DFT results

## K2BaUI8 (No. 10)
r2SCAN+U results
net magnetic moment μ: 0.17 μB/atom